Relaxed structures from a DFT study of a Si vacancy near the interface of pseudomorphic Ge on Si(001)

They can include metastable forms and reference structures, such as a clean host or a free molecule. Learned potentials proposed many of the starting structures, and made any amorphous part.

A periodic cell (Ge240Si239, charge -1, net moment 1 μB), relaxed in HSE06:
479
Lattice="12.174 12.174 0 -12.174 12.174 0 0 0 33.8162" pbc="T T T"
Ge -0.602 1.832 0.692
Ge 3.05 3.049 0.69
Ge -1.822 5.487 0.696
Ge 1.834 6.704 0.696
Ge -6.696 7.922 0.687
Ge 5.491 7.92 0.684
Ge -3.04 9.142 0.689
Ge 9.139 9.139 0.686
Ge 0.613 10.358 0.694
Ge -7.907 11.574 0.685
Ge 4.267 11.572 0.689
Ge -4.246 12.809 0.668
Ge 7.919 12.79 0.69
Ge -0.604 14.017 0.683
Ge 3.039 15.232 0.688
Ge -5.469 16.442 0.677
Ge 6.691 16.446 0.688
Ge -1.819 17.665 0.683
Ge 1.828 18.88 0.686
Ge 0.616 22.53 0.687
Ge -3.645 10.978 2.144
Ge 0.004 0.005 2.158
Ge -1.214 3.657 2.159
Ge 2.439 4.874 2.159
Ge -6.088 6.097 2.157
Ge 6.093 6.091 2.15
Ge -2.433 7.316 2.159
Ge 1.221 8.53 2.16
Ge -7.301 9.748 2.154
Ge 4.875 9.744 2.154
Ge 8.525 10.962 2.156
Ge 0.002 12.188 2.153
Ge -8.518 13.396 2.156
Ge 3.653 13.401 2.152
Ge -4.864 14.62 2.151
Ge 7.303 14.617 2.153
Ge -1.215 15.839 2.154
Ge 2.433 17.055 2.158
Ge -2.431 19.486 2.155
Ge 1.22 20.704 2.156
Ge -3.044 3.049 3.618
Ge 0.612 4.265 3.621
Ge 4.267 5.483 3.617
Ge -4.26 6.703 3.619
Ge -0.606 7.919 3.622
Ge -9.127 9.137 3.619
Ge 3.049 9.136 3.62
Ge -5.471 10.361 3.61
Ge 6.699 10.352 3.619
Ge -1.823 11.575 3.616
Ge 10.35 11.57 3.62
Ge -10.344 12.787 3.62
Ge 1.829 12.79 3.617
Ge -6.691 14.007 3.615
Ge 5.479 14.006 3.618
Ge -3.04 15.225 3.617
Ge 0.609 16.442 3.621
Ge 4.262 17.659 3.62
Ge -4.257 18.874 3.617
Ge -0.606 20.093 3.619
Ge 1.219 2.438 5.085
Ge -3.652 4.875 5.082
Ge 0.001 6.091 5.085
Ge 3.654 7.307 5.083
Ge -4.867 8.532 5.079
Ge 7.305 8.524 5.083
Ge -1.216 9.747 5.082
Ge -9.738 10.96 5.084
Ge 2.436 10.962 5.082
Ge -6.085 12.18 5.081
Ge 6.087 12.178 5.082
Ge -2.434 13.398 5.082
Ge 9.738 13.395 5.083
Ge 1.218 14.614 5.083
Ge -7.302 15.83 5.082
Ge 4.87 15.831 5.083
Ge -3.651 17.048 5.083
Ge 0 18.267 5.085
Ge 3.653 19.484 5.084
Ge -1.217 21.917 5.085
Ge -0.609 1.827 6.548
Ge 3.045 3.045 6.548
Ge -1.826 5.48 6.548
Ge 1.828 6.697 6.549
Ge -6.692 7.918 6.545
Ge 5.479 7.914 6.549
Ge -3.042 9.134 6.547
Ge 9.13 9.131 6.549
Ge 0.61 10.351 6.548
Ge -7.91 11.568 6.547
Ge 4.262 11.567 6.549
Ge -4.259 12.786 6.547
Ge 7.912 12.783 6.549
Ge -0.608 14.003 6.548
Ge 3.045 15.22 6.548
Ge -5.477 16.437 6.548
Ge 6.697 16.437 6.548
Ge -1.826 17.654 6.55
Ge 1.828 18.872 6.549
Ge 0.61 22.523 6.548
Ge -0.002 0 8.012
Ge -1.219 3.652 8.013
Ge 2.434 4.87 8.014
Ge -6.086 6.09 8.011
Ge 6.085 6.086 8.014
Ge -2.436 7.306 8.012
Ge 1.216 8.522 8.013
Ge -7.304 9.741 8.012
Ge 4.868 9.739 8.014
Ge -3.653 10.958 8.012
Ge 8.518 10.955 8.015
Ge -0.001 12.175 8.014
Ge -8.522 13.392 8.012
Ge 3.652 13.393 8.013
Ge -4.871 14.609 8.013
Ge 7.303 14.609 8.013
Ge -1.218 15.827 8.014
Ge 2.435 17.045 8.014
Ge -2.437 19.478 8.015
Ge 1.216 20.696 8.013
Ge 0.607 4.258 9.478
Ge 4.26 5.475 9.48
Ge -4.261 6.695 9.479
Ge -0.61 7.911 9.479
Ge -9.131 9.129 9.477
Ge 3.043 9.127 9.479
Ge -5.479 10.347 9.478
Ge 6.693 10.342 9.482
Ge -1.828 11.565 9.478
Ge 10.346 11.562 9.478
Ge -10.349 12.78 9.476
Ge 1.826 12.782 9.478
Ge -6.696 13.998 9.478
Ge 5.478 13.998 9.479
Ge -3.046 15.216 9.479
Ge 9.129 15.215 9.479
Ge 0.609 16.434 9.478
Ge 4.262 17.652 9.477
Ge -4.263 18.866 9.48
Ge -0.61 20.085 9.478
Ge 1.215 2.43 10.942
Ge -3.654 4.867 10.944
Ge -0.004 6.083 10.944
Ge 3.649 7.299 10.945
Ge -4.872 8.52 10.944
Ge 7.298 8.514 10.949
Ge -1.222 9.737 10.943
Ge -9.742 10.953 10.942
Ge 2.433 10.954 10.943
Ge -6.09 12.171 10.944
Ge 6.085 12.17 10.943
Ge -2.44 13.389 10.944
Ge 9.737 13.387 10.943
Ge 1.216 14.607 10.943
Ge -7.307 15.821 10.945
Ge 4.869 15.824 10.943
Ge -3.657 17.039 10.946
Ge -0.003 18.258 10.943
Ge 3.65 19.476 10.942
Ge -1.221 21.909 10.943
Ge -0.61 1.818 12.407
Ge -1.83 5.472 12.412
Ge 1.823 6.686 12.409
Ge -6.699 7.909 12.408
Ge 5.473 7.898 12.416
Ge -3.048 9.128 12.411
Ge 0.605 10.343 12.405
Ge -7.917 11.558 12.408
Ge 4.259 11.559 12.408
Ge -4.266 12.778 12.411
Ge 7.912 12.777 12.408
Ge -0.613 13.998 12.405
Ge -9.134 15.208 12.408
Ge 3.043 15.214 12.408
Ge -5.483 16.427 12.412
Ge 6.695 16.43 12.41
Ge -1.829 17.648 12.407
Ge 1.824 18.865 12.407
Ge -3.047 21.298 12.409
Ge 0.606 22.515 12.407
Ge -1.219 3.642 13.873
Ge 2.43 4.857 13.874
Ge -2.444 7.299 13.874
Ge 1.211 8.515 13.868
Ge -7.311 9.733 13.874
Ge 4.867 9.73 13.873
Ge 8.52 10.949 13.872
Ge -3.661 10.952 13.878
Ge -0.007 12.17 13.867
Ge -8.528 13.381 13.874
Ge 3.651 13.385 13.871
Ge -4.878 14.6 13.879
Ge 7.304 14.602 13.873
Ge -1.222 15.822 13.872
Ge 2.43 17.039 13.872
Ge -6.098 18.242 13.886
Ge 6.081 18.256 13.873
Ge -2.44 19.471 13.874
Ge 1.212 20.689 13.873
Ge -0.003 24.339 13.872
Ge 0.607 4.244 15.339
Ge -4.27 6.691 15.34
Ge -0.614 7.905 15.332
Ge 3.038 9.118 15.33
Ge -5.489 10.34 15.342
Ge 6.694 10.337 15.334
Ge -1.831 11.564 15.335
Ge 10.347 11.553 15.335
Ge -10.352 12.767 15.339
Ge 1.818 12.779 15.328
Ge -6.705 13.983 15.341
Ge 5.478 13.993 15.335
Ge -3.048 15.211 15.335
Ge 9.133 15.204 15.338
Ge 0.603 16.431 15.334
Ge 4.255 17.648 15.336
Ge -4.266 18.859 15.338
Ge -0.614 20.078 15.336
Ge 3.037 21.296 15.338
Ge 4.249 5.447 15.352
Ge 1.211 2.414 16.811
Ge -3.655 4.859 16.797
Ge -0.003 6.076 16.796
Ge 3.645 7.289 16.797
Ge -4.889 8.514 16.812
Ge 7.304 8.512 16.804
Ge -1.227 9.732 16.797
Ge -9.748 10.942 16.812
Ge 2.423 10.948 16.789
Ge -6.103 12.16 16.816
Ge 6.088 12.164 16.801
Ge -2.438 13.39 16.806
Ge 9.743 13.375 16.807
Ge 1.212 14.603 16.798
Ge -7.33 15.785 16.83
Ge 4.865 15.82 16.799
Ge -3.661 17.032 16.806
Ge -0.007 18.253 16.806
Ge 3.64 19.47 16.808
Ge -1.218 21.902 16.806
Si -0.606 1.798 18.224
Si -1.827 5.465 18.202
Si 1.821 6.675 18.205
Si -6.716 7.906 18.226
Si 5.47 7.902 18.2
Si -3.052 9.122 18.205
Si 0.6 10.339 18.2
Si -7.928 11.542 18.231
Si 4.248 11.562 18.191
Si -4.268 12.774 18.207
Si 7.918 12.765 18.21
Si -0.611 14.006 18.214
Si 3.035 15.217 18.204
Si -5.492 16.416 18.207
Si 6.693 16.427 18.203
Si -1.834 17.644 18.213
Si 1.815 18.865 18.218
Si -3.042 21.29 18.214
Si 0.604 22.502 18.223
Si -9.154 15.155 18.255
Si 4.852 9.735 19.539
Si 3.645 13.387 19.548
Si -1.219 3.636 19.556
Si 2.425 4.844 19.562
Si 6.076 6.074 19.552
Si -2.436 7.292 19.551
Si 1.211 8.509 19.55
Si -7.338 9.723 19.598
Si -3.663 10.948 19.559
Si 8.526 10.938 19.572
Si -0.006 12.169 19.553
Si -8.571 13.312 19.64
Si -4.884 14.593 19.565
Si 7.304 14.597 19.55
Si -1.21 15.834 19.578
Si 2.43 17.039 19.567
Si 6.081 18.248 19.561
Si -2.43 19.469 19.574
Si 1.206 20.682 19.587
Si -0.003 24.317 19.592
Si 0.606 4.225 20.922
Si 4.252 5.463 20.913
Si -4.26 6.685 20.909
Si -0.611 7.897 20.911
Si 3.033 9.125 20.907
Si -5.488 10.335 20.92
Si 6.671 10.347 20.894
Si 10.351 11.537 20.949
Si -1.833 11.559 20.912
Si 1.818 12.786 20.908
Si -6.712 13.973 20.928
Si 5.475 13.992 20.902
Si -3.051 15.214 20.913
Si 9.128 15.205 20.912
Si 4.258 17.645 20.923
Si -4.274 18.862 20.907
Si 0.612 16.472 20.951
Si -0.612 20.072 20.956
Si 3.017 21.267 20.981
Si -10.393 12.641 21.052
Si 7.247 8.516 22.239
Si 1.21 2.392 22.287
Si -3.652 4.858 22.266
Si -0.005 6.064 22.267
Si 3.632 7.293 22.261
Si -4.862 8.509 22.267
Si -1.216 9.731 22.264
Si 2.43 10.957 22.261
Si -6.125 12.143 22.286
Si 6.078 12.171 22.259
Si -2.449 13.386 22.269
Si 9.733 13.38 22.272
Si 1.216 14.616 22.265
Si -7.308 15.813 22.273
Si 4.872 15.815 22.258
Si -3.642 17.049 22.268
Si 3.636 19.438 22.315
Si -1.239 21.881 22.332
Si 0.087 18.314 22.358
Si -9.873 10.754 22.506
Si -0.614 1.783 23.637
Si -1.826 5.458 23.625
Si 1.815 6.686 23.622
Si -6.686 7.909 23.617
Si 5.45 7.907 23.616
Si -3.038 9.123 23.621
Si 9.049 9.133 23.588
Si 0.606 10.352 23.619
Si 4.254 11.567 23.618
Si -4.281 12.769 23.623
Si 7.899 12.785 23.62
Si -0.617 14.012 23.617
Si -9.133 15.197 23.63
Si 3.048 15.225 23.615
Si -5.473 16.434 23.618
Si 6.693 16.433 23.619
Si -1.807 17.687 23.61
Si -7.949 11.506 23.659
Si 1.858 19.051 23.805
Si 0.421 22.186 24.007
Si 2.461 17.081 24.934
Si -2.414 19.537 24.938
Si -1.212 3.629 24.983
Si 2.441 4.862 24.976
Si -6.082 6.086 24.975
Si -2.429 7.295 24.976
Si 1.215 8.522 24.973
Si -7.314 9.697 25.012
Si 4.86 9.741 24.972
Si -3.65 10.95 24.978
Si 8.505 10.964 24.974
Si 0 12.186 24.97
Si -8.535 13.365 24.984
Si 3.653 13.4 24.969
Si -4.871 14.607 24.975
Si 7.302 14.613 24.975
Si -1.21 15.855 24.964
Si -6.072 18.27 24.967
Si -0.033 24.293 25.01
Si -0.457 20.436 25.943
Si 2.925 21.173 26.146
Si -3.053 3.065 26.335
Si 0.616 4.25 26.334
Si 4.272 5.486 26.325
Si -4.259 6.704 26.331
Si -0.607 7.912 26.332
Si 3.036 9.143 26.33
Si -5.475 10.341 26.331
Si 6.683 10.357 26.328
Si -1.823 11.572 26.326
Si -10.361 12.745 26.338
Si 1.822 12.814 26.323
Si -6.701 13.996 26.327
Si 5.477 14.004 26.33
Si -3.035 15.232 26.316
Si 0.632 16.501 26.287
Si 4.269 17.649 26.33
Si -4.233 18.899 26.311
Si 10.297 11.626 26.36
Si 0.081 18.49 27.444
Si -9.726 10.856 27.592
Si 3.675 19.515 27.634
Si -1.205 21.948 27.618
Si 1.226 2.418 27.683
Si -3.652 4.887 27.69
Si 0.006 6.084 27.685
Si 3.654 7.314 27.68
Si -4.855 8.53 27.689
Si 7.308 8.533 27.675
Si -1.212 9.746 27.683
Si 2.43 10.98 27.68
Si -6.087 12.17 27.68
Si 6.083 12.182 27.687
Si -2.431 13.406 27.676
Si 9.712 13.437 27.711
Si 1.215 14.662 27.663
Si -7.293 15.833 27.679
Si 4.879 15.832 27.684
Si -3.626 17.075 27.661
Si -1.743 17.773 28.896
Si -0.606 1.837 29.044
Si -1.821 5.485 29.044
Si 1.831 6.702 29.039
Si -6.689 7.921 29.024
Si 5.483 7.924 29.034
Si -3.033 9.139 29.043
Si 0.611 10.365 29.038
Si -7.935 11.54 28.995
Si 4.257 11.579 29.04
Si -4.258 12.793 29.031
Si -0.6 14.032 29.02
Si -9.122 15.219 29.035
Si 3.044 15.236 29.031
Si 6.698 16.443 29.045
Si -5.456 16.455 29.024
Si 1.84 18.914 28.968
Si -3.021 21.318 28.999
Si 0.62 22.532 28.993
Si 7.899 12.801 29.055
Si -1.187 15.914 30.308
Si -1.212 3.661 30.402
Si 2.441 4.873 30.393
Si -6.084 6.102 30.39
Si 6.095 6.097 30.387
Si -2.427 7.313 30.4
Si 1.222 8.534 30.393
Si -7.3 9.745 30.379
Si 4.874 9.751 30.391
Si -3.647 10.97 30.392
Si 8.539 10.964 30.376
Si -12.16 12.173 30.376
Si 0.002 12.201 30.385
Si -8.515 13.377 30.369
Si 3.649 13.409 30.392
Si -4.858 14.627 30.381
Si 7.299 14.624 30.41
Si 2.425 17.082 30.352
Si -2.413 19.499 30.355
Si 1.222 20.712 30.361
Si 4.269 5.485 31.748
Si -9.131 9.141 31.734
Si -5.477 10.357 31.743
Si 6.71 10.358 31.739
Si -1.82 11.586 31.745
Si 10.362 11.572 31.74
Si -10.34 12.79 31.74
Si -6.69 14.004 31.732
Si -3.012 15.271 31.697
Si 0.615 16.462 31.724
Si 4.251 17.673 31.731
Si -4.24 18.884 31.725
Si -0.596 20.102 31.73
Si -3.039 3.052 31.758
Si 0.615 4.272 31.756
Si -4.258 6.703 31.752
Si -0.602 7.926 31.755
Si 3.049 9.14 31.751
Si 1.827 12.797 31.75
Si 5.471 14.015 31.758
Si 1.224 2.439 33.1
Si -3.649 4.88 33.108
Si 0.006 6.098 33.108
Si 3.659 7.312 33.102
Si -4.867 8.533 33.1
Si 7.318 8.53 33.089
Si -1.213 9.757 33.101
Si -9.733 10.965 33.094
Si 2.438 10.968 33.102
Si -6.08 12.186 33.094
Si 6.093 12.182 33.097
Si -2.42 13.434 33.07
Si 9.748 13.395 33.1
Si 1.216 14.632 33.088
Si -7.3 15.827 33.094
Si 4.859 15.848 33.096
Si -3.641 17.061 33.086
Si 0.004 18.277 33.089
Si 3.651 19.493 33.094
Si -1.208 21.92 33.094
